Computed values

Q³ α-cristobalite SiO₂(101) surface (4.9 SiOH nm⁻²), band of the rock of CH3 bonded to Si (mixed with the antisymmetric Si-C stretch of CH3 bonded to Si; the 2nd highest in wavenumber of 3 such; 2 modes per cell) at the reacting site before the step O-SiMe3* + SiH2(NEt2)2 → O-SiH2(NEt2)* + SiMe3(NEt2) (earlier: SiMe3(NMe2) binds at O-H and loses NMe2 as HNMe2), A_cell = 1.6 nm² by r2SCAN+rVV10 -> share of the named motion in the band 58 %
the gas-phase dissociation Mn(iPr-amd)2 → Mn(iPr-amd) + iPr-amd, iPr-amd: N,N'-diisopropylacetamidinato by r2SCAN-D4//ωB97X-D3(BJ) (remark: not checked against measurements) -> bond dissociation energy at 0 K 3.87 eV